Formula & Symmetry & Functional & Remark & Result \\
\hline
Y$_{2}$RuFe$_{3}$ & P6$_{3}$/mmc & r2SCAN & doubtful & C44 36.08 GPa; Hill-averaged Poisson ratio 0.332; speed of sound (longitudinal, polycrystalline) 4.790 km s⁻¹; v$_{t}$ (polycrystal) 2.401 km s⁻¹; Debye temperature from elastic constants 311.1 K \\
Sc$_{2}$AlN & P6$_{3}$/mmc & PET-OMAD-S (machine-learned potential) & - & C44 61.95 GPa; Hill-averaged Poisson ratio 0.231 \\
Mn$_{3}$Ni & I4/mmm & MEAM (force field) & - & C44 61.10 GPa; Hill-averaged Poisson ratio 0.352; speed of sound (longitudinal, polycrystalline) 5.213 km s⁻¹; v$_{t}$ (polycrystal) 2.489 km s⁻¹; Debye temperature from elastic constants 362.8 K \\
RbAuO & I4/mmm & MACE-MPA-0 (machine-learned potential) & - & C44 6.75 GPa; Hill-averaged Poisson ratio 0.323; speed of sound (longitudinal, polycrystalline) 2.597 km s⁻¹; v$_{t}$ (polycrystal) 1.328 km s⁻¹; Debye temperature from elastic constants 150.8 K \\
Zr4GaSi & I422 & PET-MAD-S 1.6 (machine-learned potential) & - & C44 79.99 GPa; Hill-averaged Poisson ratio 0.229; speed of sound (longitudinal, polycrystalline) 5.324 km s⁻¹; v$_{t}$ (polycrystal) 3.156 km s⁻¹; Debye temperature from elastic constants 382.6 K \\
FePt$_{5}$ & P$\bar{6}$2m & MEAM (force field) & - & C44 64.60 GPa; Hill-averaged Poisson ratio 0.371; speed of sound (longitudinal, polycrystalline) 4.356 km s⁻¹; v$_{t}$ (polycrystal) 1.970 km s⁻¹; Debye temperature from elastic constants 271.0 K \\
Cs$_{4}$MgAs$_{2}$ & R$\bar{3}$m & r2SCAN & - & C44 2.93 GPa; Hill-averaged Poisson ratio 0.324; speed of sound (longitudinal, polycrystalline) 2.317 km s⁻¹; v$_{t}$ (polycrystal) 1.182 km s⁻¹; Debye temperature from elastic constants 107.6 K \\
MnCoCdSi & P4mm & MACE-MPA-0 (machine-learned potential) & - & C44 74.50 GPa; Hill-averaged Poisson ratio 0.267; speed of sound (longitudinal, polycrystalline) 4.997 km s⁻¹; v$_{t}$ (polycrystal) 2.815 km s⁻¹; Debye temperature from elastic constants 389.6 K \\
InSbSeTe$_{2}$ & R$\bar{3}$m & SevenNet-l3i5+D3(BJ) (machine-learned potential) & - & C44 17.96 GPa; Hill-averaged Poisson ratio 0.349 \\
CoPt$_{5}$ & P$\bar{6}$2m & MEAM (force field) & - & C44 65.54 GPa; Hill-averaged Poisson ratio 0.367; speed of sound (longitudinal, polycrystalline) 4.347 km s⁻¹; v$_{t}$ (polycrystal) 1.995 km s⁻¹; Debye temperature from elastic constants 273.8 K \\
FeCoPd2 & I4/mmm & EAM (force field) & - & C44 92.11 GPa; Hill-averaged Poisson ratio 0.359; speed of sound (longitudinal, polycrystalline) 5.068 km s⁻¹; v$_{t}$ (polycrystal) 2.379 km s⁻¹; Debye temperature from elastic constants 336.9 K \\
RhCo & I4$_{1}$/amd & r2SCAN & doubtful & C44 127.0 GPa; Hill-averaged Poisson ratio 0.314; speed of sound (longitudinal, polycrystalline) 5.751 km s⁻¹; v$_{t}$ (polycrystal) 2.995 km s⁻¹; Debye temperature from elastic constants 427.1 K \\